Calculated properties

compound  symmetry  case  theory  remark  result
V3Zn2  I4/mmm, tetragonal  uniaxially strained by +1.5% along [110], zero transverse strain  N12  -  D(E) averaged from about 0.2 eV below to about 0.2 eV above E_F 0.833 states/eV per atom; energy relative to the unstrained structure 1.195 meV/atom; uniaxial stress (tension positive) 2.479 GPa
MoRuCo  P6_3/mmc, hexagonal  +0.75% [1-100] uniaxial strain  vdW-DF2  -  D(E) averaged from about 0.2 eV below to about 0.2 eV above E_F 0.833 states/eV per atom; energy relative to the unstrained structure 0.679 meV/atom; uniaxial stress (tension positive) 2.296 GPa
ErCoAlGa  Cmc2_1, orthorhombic  -  PBEsol  -  D(E) averaged from about 0.2 eV below to about 0.2 eV above E_F 2.010 states/eV per atom; spin polarization near the Fermi level -71.70 %; largest atomic spin magnetic moment 2.572 μ_B
TiPtO4  P2/m, monoclinic  -  LDA  -  D(E) averaged from about 0.2 eV below to about 0.2 eV above E_F 0.116 states/eV per atom
TaB  Cmcm, orthorhombic  -  r2SCAN  -  D(E) averaged from about 0.2 eV below to about 0.2 eV above E_F 0.202 states/eV per atom; ⟨v_F⟩ 6.761 10⁵ m/s
Ti4AuC2As  P-6m2, hexagonal  +3% [11-20] uniaxial strain  SOGGA11  -  D(E) averaged from about 0.2 eV below to about 0.2 eV above E_F 0.734 states/eV per atom; energy relative to the unstrained structure 5.686 meV/atom; uniaxial stress (tension positive) 4.663 GPa
cherepanovite (RhAs)  -  -  WC  -  D(E) averaged from about 0.2 eV below to about 0.2 eV above E_F 0.490 states/eV per atom
Ti2InSi  P4/mmm  on the lattice of Ti2InGa  r2SCAN  -  D(E) averaged from about 0.2 eV below to about 0.2 eV above E_F 0.517 states/eV per atom; ⟨v_F⟩ 3.547 10⁵ m/s; VRH shear modulus G 42.98 GPa; Hill-averaged Young's modulus 113.1 GPa; C11 202.1 GPa; C12 51.29 GPa
YTi2N3  I4/mmm, tetragonal  (001) biaxial strain, ε = -1%  r2SCAN  doubtful: the average over energy may be far from the value at the Fermi level itself, and can even change the other way  D(E) averaged from about 0.2 eV below to about 0.2 eV above E_F 0.390 states/eV per atom
Fe5CoPd2Ni2  P4/mmm  -  HISS  -  D(E) averaged from about 0.2 eV below to about 0.2 eV above E_F 0.342 states/eV per atom; spin polarization near the Fermi level -45.51 %; largest atomic spin magnetic moment 3.442 μ_B
Ti5TaSb2  P-4m2, tetragonal  -  v2-sregTM  doubtful: the average over energy may be far from the value at the Fermi level itself, and can even change the other way  D(E) averaged from about 0.2 eV below to about 0.2 eV above E_F 1.552 states/eV per atom
MnCo4MgAl2  Pmmm, orthorhombic  -  HSE06  doubtful: the cell isn't fully relaxed  D(E) averaged from about 0.2 eV below to about 0.2 eV above E_F 0.336 states/eV per atom; spin polarization near the Fermi level -25.15 %; largest atomic spin magnetic moment 3.869 μ_B
Bi2O2Te  I4/mmm, tetragonal  +0.5% [110] uniaxial strain  TM  -  D(E) averaged from about 0.2 eV below to about 0.2 eV above E_F 0.050 states/eV per atom
NbSiSe  P4/nmm, tetragonal  (001) biaxial strain, ε = +1.6%  LDA (VWN)  -  D(E) averaged from about 0.2 eV below to about 0.2 eV above E_F 0.458 states/eV per atom
Gd4BiSbC4  P4/mmm, tetragonal  -  HSE06  -  D(E) averaged from about 0.2 eV below to about 0.2 eV above E_F 0.256 states/eV per atom; spin polarization near the Fermi level -2.30 %; largest atomic spin magnetic moment 6.972 μ_B
Ta3TiV2Pt2  I4mm, tetragonal  -  LDA  -  D(E) averaged from about 0.2 eV below to about 0.2 eV above E_F 0.914 states/eV per atom
NbMoN2  R-3m, rhombohedral  P = 6 GPa  PBEsol  -  D(E) averaged from about 0.2 eV below to about 0.2 eV above E_F 0.624 states/eV per atom; ⟨v_F⟩ 5.650 10⁵ m/s
Ba2ZnAl  Imm2, orthorhombic  (100) biaxial strain, ε = -1.5%  HSE06  doubtful: the k-mesh, or the interpolation on it, may be too coarse  D(E) averaged from about 0.2 eV below to about 0.2 eV above E_F 0.525 states/eV per atom; ⟨v_F⟩ 4.354 10⁵ m/s; energy relative to the unstrained structure 2.937 meV/atom
BaCa2Sn4  Immm, orthorhombic  -  WC  -  D(E) averaged from about 0.2 eV below to about 0.2 eV above E_F 0.471 states/eV per atom
Ta2Se3  P2_1/m, monoclinic  (100) in-plane biaxial strain of +1.5%, no out-of-plane cell relaxation  r2SCAN+SOC  -  D(E) averaged from about 0.2 eV below to about 0.2 eV above E_F 0.394 states/eV per atom
Ca2SnPbAsP  P4mm, tetragonal  -  PBEsol  -  D(E) averaged from about 0.2 eV below to about 0.2 eV above E_F 0.230 states/eV per atom
Co2Cu3Pt3  Pm, monoclinic  constrained to the Co2Cu3Ni3 lattice  r2SCAN  -  D(E) averaged from about 0.2 eV below to about 0.2 eV above E_F 0.637 states/eV per atom; spin polarization near the Fermi level -52.64 %; largest atomic spin magnetic moment 1.954 μ_B
Ti4MoSi3  Cmmm, orthorhombic  P = 8 GPa  LAK  -  D(E) averaged from about 0.2 eV below to about 0.2 eV above E_F 0.761 states/eV per atom
Hf2NbSe6  C2/m  on the lattice of Hf2VSe6  LDA  -  D(E) averaged from about 0.2 eV below to about 0.2 eV above E_F 0.374 states/eV per atom